First-principles data

* wurtzite GaN containing 33.3 at.% lutetium relative to total cations, film orientation (0001), 0% biaxial strain, Ga32Lu16N48 simulation cell, one quasi-random structure: r²SCAN+rVV10 V per cation 25.69 Å³, axial ratio c/a 1.567, internal parameter u averaged over the cell 0.3875, average biaxial film stress σf (compressive negative) 0.0 GPa
* amorphous InGaZnO4 of low density (5.24 g/cm³), Zn atom (neighbours O at 1.93, 1.94 and 2.06 Å; nearest metal Zn at 2.86 Å; 1.97 Å from the defect) at an O vacancy (charge +1; the missing O was bonded to 1 Ga and 2 Zn; nearest metals Ga at 1.8 Å, Zn at 2.0 Å, Zn at 2.2 Å, Zn at 3.0 Å and Ga at 3.6 Å): LAK on r²SCAN geometries (remark: not checked against measurements; a learned potential made the glass; the isotropic part lacks core polarization; this form is never the stable one in HSE06) contact hyperfine coupling to the Zn-67 nucleus 121 MHz, zinc-67 principal hyperfine parameter A of smallest magnitude 113 MHz, intermediate-magnitude ⁶⁷Zn A-tensor principal component 116 MHz, ⁶⁷Zn hyperfine coupling Azz (largest-magnitude principal value) 134 MHz
* GaFI⁺ formation from gas-phase GaF2I (e⁻ + GaF2I → GaFI⁺ + F + 2e⁻): B2GP-PLYP-D3(BJ)//ωB97X-D3(BJ) (remark: not checked against measurements) thermochemical threshold Eth(0 K) 13.15 eV
* initially bare Si0.5Ge0.5(100), with buckled dimers (p(2×2)), after adsorbing 13.1 Br per nm², reaction 1/2 Br2(g) → Br(surface), 1.23 nm² cell: RPBE//r²SCAN+rVV10 (remark: r2SCAN+rVV10 missed its lab check on metals; a rebuilt layer, which a real surface needn't reach; one random arrangement of the alloy) average ΔE of reaction over the coverage range from zero to the present coverage -1.12 eV, mean ΔE_rxn from 9.8 nm⁻² up to this coverage -0.90 eV
* gas-phase dissociation SnMe2(iPr) → SnMe2 + iPr: PBE0-D3(BJ)//ωB97X-D3(BJ) (remark: not checked against measurements) ΔE_diss(0 K) 1.32 eV
* single Cu adatom on Ru(0001) with Ta in a quarter of its top layer: r²SCAN+rVV10 (remark: the added element's arrangement is assumed) d_min(adatom–Ru) at the lowest-energy adsorption site 2.50 Å, Δz from the clean surface's topmost atom, at the most stable binding site 1.85 Å, net atomic charge from Bader analysis at the most stable site 0.04 e, magnitude of the adatom's Hirshfeld magnetic moment (spin only) at the lowest-energy site 0.00 μB
* SiO2 on a Si(110) substrate (model #2), Si dangling bond (backed by three Si, a centre of the Pb family) near the interface, 1.2 Å on the Si side of interface 1, EF − E_VBM(Si) = 0, against free H2 molecules: HSE06 (remark: one site in one model; not checked against measurements) formation energy of the charge state +1 defect from the hydrogen-passivated site 1.00 eV, formation energy of the charge state 0 defect from the hydrogen-passivated site 1.09 eV, formation energy of the charge state -1 defect from the hydrogen-passivated site 2.08 eV
* Ruddlesden-Popper Sr2TiO4, (001) film clamped to the lattice of SrVO3, space group I4/mmm: r²SCAN+rVV10 (remark: not checked against measurements) normalised weight w_O at the valence band edge 0.97, normalized projection of the CBM onto Ti atoms 0.95
* gas-phase reaction W((CH3)3CN)2(N(CH3)2)2 → W((CH3)3CN)2(CH3NCH2) + HN(CH3)2: transition-state theory on r²SCAN-D4//PBE0-D3(BJ) with Lindemann falloff (remark: the same calculation in ωB97M-V missed its lab check on main-group rates; the saddle lies below the separated products; a species has a lower, rearranged form) log10 of an upper bound on the rate constant in s⁻¹ at 300 °C, in 100 Pa of N2 -5.4
* methylated amorphous SiO2 (a model of SiOCH), with 2.8 Si-CH3 and 1.4 OH per nm², reaction O-H* + Ru(tmm)(CO)3 → O-Ru(CO)3(tmm·H)* (Ru(tmm)(CO)3 = tricarbonyl(trimethylenemethane)ruthenium) at a full inhibitor layer of bis(dimethylamino)dimethylsilane (bound by SiMe2(NMe2)2 + H* → SiC4H12N* + C2H7N; 0.7 per nm²), 1.45 nm² cell, gas at 10 Pa: transition-state theory on ωB97M-V//r²SCAN+rVV10 (remark: not checked against measurements; one patch of a glass that a learned potential made; the product can fall back, so it assumes a further step that takes 1 s; the slab may have a lower form; with estimated vibrations) lg(r_net / s⁻¹) per site, competing pathways excluded, T = 150 °C -18.2, lg(r_net / s⁻¹) per site, competing pathways excluded, T = 250 °C -17.2, lg(r_net / s⁻¹) per site, competing pathways excluded, T = 350 °C -16.7
* AlMe2Cl adsorbed on hydroxylated monoclinic HfO2(001), with 7.6 bridging OH per nm², molecularly adsorbed at 0.95 per nm²: RPBE-D3//r²SCAN+rVV10 (remark: not checked against measurements; counts from the monomer, though the vapour can be largely dimers) adsorption energy, defined as E(adsorbate/surface) − E(surface) − E(free adsorbate) -1.75 eV
* unfunctionalized GaN(10-10), ordered monolayer of the thiol C8H18S (R-SH → RS* + H*, R = octyl, H* on a surface anion), packing density 3.04 molecules/nm², 1 per supercell: r²SCAN+rVV10 on rev-vdW-DF2 geometries (remark: this kind of calculation missed its lab check; such changes were mostly too negative) change in work function after coating, taken as the vacuum-level step with band bending neglected -0.17 eV
* one Mg atom on a substrate-free 1H-MoTe2 single layer with an isolated Te vacancy in the upper atomic plane of Te: RPBE on r²SCAN+rVV10 geometries (remark: the same calculation in r2SCAN+rVV10 missed its lab check) binding energy at the most stable site, relative to the free atom (positive = bound) 1.48 eV, saddle-point energy for passing through, measured from the free-atom limit 1.48 eV, energy change from an adatom on the pristine sheet to the most stable site -1.48 eV, ETS for penetration vs. adatom on the pristine sheet 1.49 eV
* reaction Rh(C2H4)2(Cp)* → Rh(C2H4)(Cp)* + C2H4* on Rh(111) precovered with 1.3 (Cp) per nm², cell cross-section 1.57 nm^2: harmonic transition-state theory on r²SCAN+rVV10//rev-vdW-DF2 (remark: the same calculation in rev-vdW-DF2 missed its lab check on clean surfaces' barriers; any barrier to entering the layer is left out; the slab's lower magnetic state isn't used; may be too fast, as any rise to the separated fragments isn't counted) base-10 logarithm of the reaction probability per incident gas molecule at 300 °C, if not blocked by the layer -0.2
* AlB2 in P6/mmm, No. 191: LAK (remark: not checked against measurements) spin-summed Fermi surface area 33.5 Å⁻², vF (Fermi-surface average) 16.1 ×10⁵ m/s, density of states at the Fermi level 0.115 states/(eV atom)
* 4-layer stack of H-MoTe2 in AbA CaC BcB CbC stacking, stacking sequence read from the bottom up, capital letters denote anions: rev-vdW-DF2 with spin-orbit coupling (remark: not checked against measurements) absolute K-point VBM position (referenced to the vacuum above) -4.837 eV, layer-resolved VBM weight (layer 1, numbered bottom to top) 98 %, layer-resolved VBM weight (layer 2, numbered bottom to top) 2 %, layer-resolved VBM weight (layer 3, numbered bottom to top) 0.00 %, layer-resolved VBM weight (layer 4, numbered bottom to top) 0.00 %, energy of the conduction band bottom at 0.60 of the Γ-to-K line with the top-side vacuum level set to zero -4.116 eV
* B- and P-doped silica glass with B:P:Si = 3:2:14 (simulated as Si28B6P4O75), one CO2 molecule, one cell's bottleneck, ring composition 4 Si, 1 B, 2 P, 7 O, center 1.7 Å from the nearest unperturbed host atom, shortest guest–host distance 2.40 Å (C–O): PBE0-D3(BJ) on r²SCAN+rVV10 geometries (remark: not checked against measurements; the glass is a bond-switching model) permeation energy barrier ΔE_perm (top of the easiest pathway through the glass, with the free gas as zero) 1.56 eV, migration energy Em (deepest site to the peak of the lowest-barrier path across the glass) 1.84 eV
* formation of [Co(C3H4N2)2(H2O)4]²⁺ from [Co(C3H4N2)(H2O)5]²⁺ and C3H4N2 in aqueous solution with release of H2O, ligand, in any protonation state: imidazole: PBE0-D3(BJ)/SMD//B3LYP-D4 with no outer waters (remark: the same calculation in ωB97M-V/SMD missed its lab check; the method's mean absolute error on like measurements is 8.8 log units) log stability constant (log₁₀ K) at 25 °C 3.9
* [Hf(CH3O3S)(OH)3(H2O)2] in water, octahedral, singlet, ligand bound by 1 sulfuryl O; ligand, in any protonation state: methanesulfonate: B3LYP-D4/C-PCM with 12 explicit outer waters mean bond length from Hf to the ligand's sulfuryl O 2.193 Å, Hf–O(H) bond length (avg.) 2.024 Å, mean Hf–O(water) bond distance 2.259 Å, number of H-bonds donated by the solute to the outer waters 4, number of H-bonds accepted from outer-shell waters 7
* an extra Rh atom in amorphous Si3N4, mean over cells' lowest sites: DD-PBE0 on r²SCAN geometries (remark: not checked against measurements; a learned potential made the glass; the guest binds to a flaw of the glass in some cells) charge-state transition level (+2/+1) referenced to the VBM 0.99 eV, charge-state transition level (+1/0) referenced to the VBM 2.28 eV, charge-state transition level (0/-1) referenced to the VBM 2.47 eV
* Mo self-diffusion along the Σ17 (530)[001] symmetric tilt grain boundary in bcc Mo: r2SCAN (remark: this method missed its lab check) formation energy of a Mo vacancy, E_f^vac 1.38 eV, Mo self-interstitial atom formation energy 1.52 eV
* the reaction CCCHCO* → CCHCC* + O* on Cu(111): harmonic transition-state theory on rev-vdW-DF2 (remark: this method missed its lab check on barriers) lg(k_fwd/s⁻¹) at 200 °C -7.5, lg(k_fwd/s⁻¹) at 300 °C -4.0, lg(k_fwd/s⁻¹) at 400 °C -1.6, log10(k_rev/s⁻¹) at 300 °C, per site at unit coverages 5.7
* gaseous Zr(OEt)3, name: triethoxozirconium: B2GP-PLYP-D3(BJ)//ωB97X-D3(BJ) (remark: not checked against measurements) IE_v 5.90 eV, IE_ad 5.67 eV, electron affinity at the fixed neutral geometry 0.25 eV, EA_ad 0.30 eV, VDE of the anion 0.32 eV
* beta-Si3N4 in P63/m, Ge on Si's site, net spin 0 μB at charge 0 and 1 μB at charge -1: DD-r²SCAN (remark: one charge is never the lowest (negative U)) ΔQ in the one-dimensional configuration coordinate diagram (0/-1) 2.58 amu^½ Å, largest single-atom relaxation between charge states 0 and -1 0.25 Å